First-principles data

At the PBEsol level, monoclinic B₄N₂AsP [Pm, no. 6] shows a lowest q = 0 optical phonon frequency ν_opt (minus sign if imaginary) of 158.8 cm^-1. According to PBEsol, orthorhombic strontium hafnium oxide (SrHfO₃) [Cmcm, no. 63] has a lowest q = 0 optical phonon frequency ν_opt (minus sign if imaginary) of 56.65 cm^-1, a mean electronic dielectric constant ε_∞ of 4.427 and a directionally averaged long-wavelength refractive index of 2.104. At the PBEsol level, orthorhombic Ba₃Ti₂O₇ [Fmm2, no. 42] shows a lowest q = 0 optical phonon frequency ν_opt (minus sign if imaginary) of 76.39 cm^-1, a mean electronic dielectric constant ε_∞ of 5.502 and a directionally averaged long-wavelength refractive index of 2.346. According to PBEsol, cubic GeF₃ [Fm3̄m, no. 225] has a lowest q = 0 optical phonon frequency ν_opt (minus sign if imaginary) of -43.90 cm^-1, a mean electronic dielectric constant ε_∞ of 2.591, a directionally averaged long-wavelength refractive index of 1.610 and a n_e − n_o of 0.000. At the r2SCAN level, Cd4S2SeTe [R3m] (+0.75% uniaxial strain along [1-100]) shows a lowest q = 0 optical phonon frequency ν_opt (minus sign if imaginary) of 24.29 cm^-1. At the r2SCAN level, orthorhombic Ca₂BiSb₂ [Immm, no. 71] (-2.4% equibiaxial strain in (100)) shows a lowest q = 0 optical phonon frequency ν_opt (minus sign if imaginary) of 53.25 cm^-1. According to rev-vdW-DF2, trigonal ordered HfS₀.₅SeTe₀.₅ [P3m1, no. 156] has a lowest q = 0 optical phonon frequency ν_opt (minus sign if imaginary) of 32.72 cm^-1. At the PBEsol level, Ni2TaAl3 [Cmmm] shows a lowest q = 0 optical phonon frequency ν_opt (minus sign if imaginary) of 105.9 cm^-1. According to PBEsol, BaMgAlSn2 [I-4m2] has a lowest q = 0 optical phonon frequency ν_opt (minus sign if imaginary) of 47.06 cm^-1. At the r2SCAN level, hexagonal La₂GaAl₂Ge [P6̄m2, no. 187] (+1% equibiaxial strain in (0001)) shows a lowest q = 0 optical phonon frequency ν_opt (minus sign if imaginary) of 49.06 cm^-1. According to r2SCAN, tetragonal Pd₂AgCu₃ [P4/mmm, no. 123] has a lowest q = 0 optical phonon frequency ν_opt (minus sign if imaginary) of 100.9 cm^-1. At the r2SCAN level, GaB2As3 [P3m1] (on the lattice of GaB2P3) shows a lowest q = 0 optical phonon frequency ν_opt (minus sign if imaginary) of 64.73 cm^-1. According to r2SCAN, tetragonal ordered Mg₀.₂Zn₀.₈Se [I4̄m2, no. 119] (-4.5% equibiaxial strain in (001), other strain components zero) has a lowest q = 0 optical phonon frequency ν_opt (minus sign if imaginary) of 42.01 cm^-1, a mean electronic dielectric constant ε_∞ of 5.873, a directionally averaged long-wavelength refractive index of 2.424 and a n_e − n_o of 0.007. At the r2SCAN level, CuInSiS4 [I-4] (-1% biaxial strain in the (001) plane) shows a lowest q = 0 optical phonon frequency ν_opt (minus sign if imaginary) of 84.97 cm^-1, a mean electronic dielectric constant ε_∞ of 6.218 and a directionally averaged long-wavelength refractive index of 2.494. According to PBEsol, GaB2P3 [P3m1] has a lowest q = 0 optical phonon frequency ν_opt (minus sign if imaginary) of 103.2 cm^-1. According to r2SCAN, orthorhombic EuScZn₄ [Pmmm, no. 47] has a lowest q = 0 optical phonon frequency ν_opt (minus sign if imaginary) of 91.80 cm^-1. According to PET-OMat-S (machine-learned potential), rhombohedral ordered ZrS₁.₇₅Te₀.₂₅ [R3m, no. 160] has a lowest q = 0 optical phonon frequency ν_opt (minus sign if imaginary) of 56.47 cm^-1. At the r2SCAN level, monoclinic K₂AcScSe₄ [P2/m, no. 10] shows a lowest q = 0 optical phonon frequency ν_opt (minus sign if imaginary) of 61.79 cm^-1, a mean electronic dielectric constant ε_∞ of 5.135 and a directionally averaged long-wavelength refractive index of 2.266. At the PBEsol level, tetragonal MnGaGe [P4/nmm, no. 129] (-2.4% equibiaxial strain in (100)) shows a lowest q = 0 optical phonon frequency ν_opt (minus sign if imaginary) of 92.80 cm^-1. At the rVV10 level, InSbGeTe4 [R3m] (-2% biaxial strain in the (0001) plane) shows a lowest q = 0 optical phonon frequency ν_opt (minus sign if imaginary) of 27.35 cm^-1. At the SevenNet-0 (machine-learned potential) level, monoclinic PbGeSTe [Cm, no. 8] (remark: doubtful: it relaxed to a cell whose proportions differ from the given one's by over 8%) shows a lowest q = 0 optical phonon frequency ν_opt (minus sign if imaginary) of 26.12 cm^-1. According to PBEsol, rhombohedral NaCoF₆ [R3̄, no. 148] has a lowest q = 0 optical phonon frequency ν_opt (minus sign if imaginary) of 70.30 cm^-1. At the r2SCAN+rVV10 level, trigonal ScGe₂BiSe₅ [P3m1, no. 156] shows a lowest q = 0 optical phonon frequency ν_opt (minus sign if imaginary) of 28.73 cm^-1. According to PBEsol, monoclinic Zn₄AsPN₆ [Cm, no. 8] (-1% equibiaxial strain in (010)) has a lowest q = 0 optical phonon frequency ν_opt (minus sign if imaginary) of 124.3 cm^-1, a mean electronic dielectric constant ε_∞ of 5.827 and a directionally averaged long-wavelength refractive index of 2.414. According to HSE06, ZnInF6 [R-3] (+1.8% shear strain between [0001] and [1-100]) has a lowest q = 0 optical phonon frequency ν_opt (minus sign if imaginary) of 42.25 cm^-1. At the rev-vdW-DF2 level, orthorhombic Li₂GeSe₃ [Imm2, no. 44] shows a lowest q = 0 optical phonon frequency ν_opt (minus sign if imaginary) of 44.62 cm^-1. According to PBEsol, YLaIrZn [F-43m] has a lowest q = 0 optical phonon frequency ν_opt (minus sign if imaginary) of 58.72 cm^-1, an electron-phonon coupling constant λ of 0.541 and a mean free path of electrons at 300 K of 4.551 nm. According to PBEsol, tetragonal MnGaSi [I4/mmm, no. 139] has a lowest q = 0 optical phonon frequency ν_opt (minus sign if imaginary) of 83.03 cm^-1. According to PET-OMat-S (machine-learned potential), Ge5C [P3m1] has a lowest q = 0 optical phonon frequency ν_opt (minus sign if imaginary) of 54.73 cm^-1. At the r2SCAN level, cubic perovskite BaNbO3 [Pm-3m] shows a lowest q = 0 optical phonon frequency ν_opt (minus sign if imaginary) of 136.1 cm^-1. According to HSE06+D3, monoclinic In₂TeS₄ [C2/m, no. 12] (-2.25% equibiaxial strain in (001), other strain components zero) has a lowest q = 0 optical phonon frequency ν_opt (minus sign if imaginary) of -87.81 cm^-1. According to HSE06, rhombohedral Au₅Sn [R32, no. 155] (under an applied pressure of 15 GPa) has a lowest q = 0 optical phonon frequency ν_opt (minus sign if imaginary) of 50.95 cm^-1.